Crystal & Symmetry & Case & Method & Workfunction [eV] \\
\hline
rhombohedral Sb$_{3}$Te$_{2}$ (01$\bar{1}$2) surface & #166 & - & DFT (r2SCAN) & 4.28 \\
orthorhombic Ge$_{4}$Sc$_{2}$Ti$_{3}$ (1 0 1) surface & #62 & - & DFT (r2SCAN) & 3.95 \\
orthorhombic AlSi$_{2}$Tm$_{2}$ (1 1 0) surface & #71 & - & DFT (r2SCAN) & 4.38 \\
cubic Mo$_{2}$TiV (2 1 1) surface & #225 & - & DFT (r2SCAN) & 3.96 \\
HfVTc & Imma & (121) surface & DFT (r2SCAN) & 3.98 \\
tetragonal ZnZr$_{2}$ (2 1 1) surface & #139 & - & DFT (r2SCAN) & 3.72 \\
orthorhombic AgCu$_{2}$Y$_{6}$ (0 1 1) surface & #71 & - & r²SCAN+rVV10 & 3.18 \\
orthorhombic AsRh (1 0 1) surface & #62 & - & DFT-PBEsol & 5.05 \\
hexagonal Sc$_{5}$Si$_{3}$ (10$\bar{1}$2) surface & #193 & - & DFT-PBEsol & 3.75 \\
orthorhombic Fe$_{7}$Ni$_{5}$ (2 0 1) surface & #65 & - & DFT (r2SCAN) & 4.93 \\
BiIn3Te4 & I4/mmm & (105) surface & r²SCAN+rVV10 & 4.31 \\
Pd5S2 & C2/c & (31-1) surface & DFT (r2SCAN) & 5.00 \\
monoclinic AsNpTe (0 0 1) surface & #11 & - & r²SCAN+rVV10 & 5.22 \\
orthorhombic Ni$_{3}$W (0 2 1) surface & #59 & no spin & r²SCAN+rVV10 & 5.07 \\
Sm2CoGa8 & P4/mmm & (113) surface, no spin & DFT (r2SCAN) & 3.96 \\
orthorhombic Ga$_{2}$GdNi (0 1 0) surface & #63 & - & DFT (r2SCAN) & 2.79 \\